At the TASK on r2SCAN geometries level, F-doped α-Ga$_2$O$_3$ (R-3c) with 4.17% of the O sites substituted (2.6×10²¹ cm⁻³) (neutral dopants in a periodic supercell, undoped r2SCAN lattice parameters, without SOC) (remark: the same calculation in HSE06 missed its lab check) shows an optical effective mass (undoped host with as many electrons in rigid bands) of 0.539 m_e and a unscreened plasma energy (undoped host with as many electrons in rigid bands) of 2.57 eV.
According to LAK on r2SCAN geometries, Sn-doped GaP (F-43m, 3.9×10²⁰ cm⁻³, 1.56% of Ga sites substituted) (neutral dopants in a periodic supercell, undoped r2SCAN lattice parameters, without SOC) (remark: the same calculation in HSE06 missed its lab check) has an optical effective mass (undoped host with as many electrons in rigid bands) of 0.400 m_e and a unscreened plasma energy (undoped host with as many electrons in rigid bands) of 1.15 eV.
According to LAK on r2SCAN+rVV10 geometries, Nb-doped 2H-MoTe$_2$ (P63/mmc) with 4.17% of Mo sites substituted (5.4×10²⁰ cm⁻³) (neutral dopants periodically arranged in the layered bulk, cell fixed to the undoped r2SCAN+rVV10 one, spin-orbit interaction omitted) (remark: the same calculation in HSE06 missed its lab check; the sampled k-points may miss some valleys) has an optical effective mass (undoped host with as many holes in jellium) of 1.18 m_e and a unscreened plasma energy (undoped host with as many holes in jellium) of 0.794 eV.
According to TASK on r2SCAN geometries, Si3Ge (P-4m2) with Tl on 1.04% of the Si sites (3.8×10²⁰ cm⁻³) (ordered alloy, periodic array of neutral dopants, site beside 2 Si and 2 Ge, at the undoped r2SCAN lattice, site symmetry mm2, no spin-orbit coupling) (remark: the same calculation in HSE06 missed its lab check; another form is close in energy, and other methods may prefer it) has an optical effective mass (undoped host with as many holes in rigid bands) of 0.295 m_e and a unscreened plasma energy (undoped host with as many holes in rigid bands) of 1.33 eV.
At the LAK on r2SCAN geometries level, InAlP$_2$ (space group P-4m2) in which Be replaces 3.12% of the In atoms (3.4×10²⁰ cm⁻³) (ordered alloy phase, periodic dopants in the neutral charge state, undoped r2SCAN lattice vectors, spin-orbit effects omitted) (remark: the same calculation in HSE06 missed its lab check) shows an optical effective mass (undoped host with as many holes in rigid bands) of 0.636 m_e and a unscreened plasma energy (undoped host with as many holes in rigid bands) of 0.859 eV.
At the TASK on r2SCAN geometries level, InAlP$_2$:Zn (P-4m2, 12.5% of Al sites, [Zn] = 1.4×10²¹ cm⁻³) (ordered alloy phase, periodic dopants in the neutral charge state, undoped r2SCAN lattice vectors, spin-orbit effects omitted) (remark: the same calculation in HSE06 missed its lab check) shows an optical effective mass (undoped host with as many holes in rigid bands) of 0.676 m_e and a unscreened plasma energy (undoped host with as many holes in rigid bands) of 1.67 eV.
At the TASK on r2SCAN geometries level, AlAs (F-43m) with Ge on 3.12% of the As sites (6.8×10²⁰ cm⁻³) (periodic array of neutral dopants, at the undoped r2SCAN lattice, no spin-orbit coupling) (remark: the same calculation in HSE06 missed its lab check) shows an optical effective mass (undoped host with as many holes in rigid bands) of 0.554 m_e and a unscreened plasma energy (undoped host with as many holes in rigid bands) of 1.30 eV.
At the TASK on r2SCAN+rVV10 geometries level, HfS$_2$ in space group P-3m1 doped to 3.1×10²⁰ cm⁻³ with N on the S sublattice (1.04% of sites) (neutral dopants periodically arranged in the layered bulk, cell fixed to the undoped r2SCAN+rVV10 one, spin-orbit interaction omitted) (remark: the same calculation in HSE06 missed its lab check) shows an optical effective mass (undoped host with as many holes in rigid bands) of 0.900 m_e and a unscreened plasma energy (undoped host with as many holes in rigid bands) of 0.690 eV.